Calculated properties

Crystal, Functional, Remark, Result
Y_Te in free-standing monolayer 2H-MoTe2, rev-vdW-DF2, not checked against measurements, formation energy when neutral (from hcp Y and solid Te) 1.04 eV
Ag_W in free-standing monolayer 2H-WS2, HSE06, "a lower bound, as the guest's own compounds aren't counted; not checked against measurements", "formation energy when neutral (W-rich, with Ag from fcc Ag) 7.11 eV; formation energy when neutral (S-rich, with Ag from fcc Ag) 4.36 eV"
Pt_S in free-standing monolayer 2H-MoS2, rev-vdW-DF2, "a lower bound, as the guest's own compounds aren't counted; not checked against measurements", "formation energy when neutral (Mo-rich, with Pt from fcc Pt) 1.72 eV; formation energy when neutral (S-rich, with Pt from fcc Pt) 3.06 eV"
substitutional defect (CH2)_Se in an unsupported 2H-WSe2 monolayer, rev-vdW-DF2, not checked against measurements, "formation energy when neutral (from graphite, H2 gas and solid Se) 1.71 eV"
B_S defect in a free-standing 1T-HfS2 monolayer, HSE06, "depends on the cell's size; a lower bound, as the guest's own compounds aren't counted; not checked against measurements", "formation energy when neutral (Hf-rich, with B from α-B) 3.16 eV; formation energy when neutral (S-rich, with B from α-B) 5.81 eV"
S_Se in free-standing monolayer 2H-MoSe2, rev-vdW-DF2, not checked against measurements, formation energy when neutral (from α-S and solid Se) -0.42 eV